Calculations on Ga(Fe) (site 1 of 2) in Co5Fe3Pt2 (P4/mmm, #123) (Ga doping level: 16.7%) with PBE yield a mean density of states in a window of roughly ±0.4 eV centred on EF of 0.861 states/eV per atom, a near-EF spin polarization of -53.73 %, a total magnetization of the cell of 31.96 μ_B and a maximum local spin moment of 2.787 μ_B.

With PBEsol, we obtain for Ba2CoNiO5 (P4/mmm, #123) (remark: doubtful: it includes the strain energy of another functional's geometry) a heat of formation of -1.7 eV per atom.

Calculations on N(P)^0 in B2NP (P3m1, #156) (36 atoms per supercell) with GFN1-xTB (tight binding) yield a theoretical largest eigenvalue gap in the neighborhood of the Fermi level of 1.339 eV and a theoretical electronic gap between occupied and empty levels of 1.339 eV.

With PBEsol, we obtain for a Ni5Pd(001) slab (P2/m, #10) (film 12.2 angstroms in thickness) an electron work function of 5.2 eV.

With r2SCAN, we obtain for an ordered Al0.5In0.5CuO2(11-20) slab (P-3m1, #164) (film 6.2 angstroms in thickness) an electron affinity χ of 3.9 eV.

As measured, Ge2Mn2Th (phase not stated) has an ordered moment of 1.8 μB (for Mn, 80 K, approximate, common to the compound series, neutron diffraction). Calculations on Ge2Mn2Th (I4/mmm, #139) with r2SCAN (remark: doubtful: the result may owe much to the strain of another method's geometry) yield a maximum local spin moment of 3.128 μ_B.

With SCC-DFTB+LJ (tight binding), we obtain for a neutral C vacancy (site 2 of 2) in graphite (C) (P63/mmc) (under +3% of biaxial strain in the (0001) plane, 48-atom cell) (remark: doubtful: the moment doesn't fit the electron count, so bands are partly filled on this k-mesh) a total magnetization of the cell of 2.163 μ_B and a maximum local spin moment of 0.637 μ_B.

As measured, bulk AlN (adamantine, P63mc) has a band gap of 6.2 eV (300 K). With LDA, we obtain for a wurtzite aluminum nitride(10-10) slab (P6_3mc, #186) (film 8.0 angstroms in thickness) a theoretical lowest direct bandgap of 2.670 eV.

Calculations on WMoSO3 (Amm2) with revTPSS (remark: doubtful: it includes the strain energy of another functional's geometry) yield a heat of formation of -1.3 eV per atom.

Calculations on a 2D form of β-lead(II) oxide (1L) with r2SCAN+rVV10 yield an energy of cleavage of 0.4 J m-2.

Calculations on ordered Pt3Si0.5Ge1.5 (C2/m, #12) with PBE yield a mean Ge–neighbor distance (7 nearest neighbors) of 2.601 Å and a mean Si–neighbor distance (7 nearest neighbors) of 2.585 Å.

Calculations on ordered In0.5Ga0.5P0.5As0.5 (Pmm2, #25) with PBEsol yield a bulk modulus B0 of 68 GPa.

Calculations on a 2D form of MoS4Ta (Pmmn, #59) (1L) with PBE+D3(BJ) yield an energy of cleavage of 0.6 J m-2.

Calculations on a neutral H interstitial in InAlO3 (R3c) (40-atom cell, from the pure elements) with PET-OMat-S (machine-learned potential) yield a formation energy E_f of 1.4 eV.

With PBEsol, we obtain for a neutral N vacancy (site 3 of 4) in InAl3N4 (Cm) (32-atom cell) (remark: doubtful: the moment doesn't fit the electron count, so bands are partly filled on this k-mesh) a total magnetization of the cell of 0.526 μ_B and a maximum local spin moment of 0.047 μ_B.

With PBE, we obtain for an ordered Ga0.5Al0.5P(11-20) slab (P3m1, #156) (film 9.7 angstroms in thickness) an average distance from each atom to its closest neighbor of 2.351 Å, a distance between the top and bottom atomic planes of the slab of 8.108 Å and a minimum interatomic distance of 2.307 Å.

Calculations on the (10-10) surface of 1T-NiTe2 (P-3m1) (10.0 Å film) with LDA (remark: doubtful: it includes the strain energy of another functional's geometry) yield a surface energy σ of 0.7 J m-2.

With PBE+D3, we obtain for ordered BiSbS1.5Te0.75Se0.75 (Pm, #6) a ΔE_mix vs. Cm Bi2Sb2S3Se3 and Cm Bi2Sb2S3Te3 of 10.75 meV atom⁻¹.

Calculations on F substituting for O in rutile TiO2 (P42/mnm) (1 in 16) with r2SCAN+D3(BJ)-ATM (remark: doubtful) yield a total magnetization of the cell of 0.299 μ_B and a maximum local spin moment of 0.040 μ_B.

With PBE, we obtain for Sb(Se) in 2H-zinc selenide (+2% (0001) epitaxial strain, dopant fraction 1/18) (remark: doubtful) a total magnetization of the cell of 0.251 μ_B and a maximum local spin moment of 0.128 μ_B.

Calculations on Na3Cl2Br (C2/m) with PBEsol yield a low-frequency dielectric constant of 6.

With LDA, we obtain for a neutral Al vacancy in D019 YAl3 (P63/mmc) (24-atom cell) a mean density of states in a window of roughly ±0.4 eV centred on EF of 0.418 states/eV per atom.

Calculations on a Ge2NiPd(100) slab (Pmn2_1, #31) (film 3.5 angstroms in thickness) with PBE yield a mean density of states in a window of roughly ±0.2 eV centred on EF of 0.576 states/eV per atom.

Experimentally, TaC (phase not stated) has a mean surface energy of 1.29 J/m² (1373 K). With PBEsol, we obtain for a cubic tantalum carbide(110) slab (film 7.9 angstroms in thickness) (remark: doubtful: it includes the strain energy of another functional's geometry) a surface energy σ of 3.6 J m-2.